First-principles data

## La4Ru4AlGa in C2, +2.4% biaxial strain in the (100) plane
GGA-PBEsol results
volume: 21.6 Å^3/atom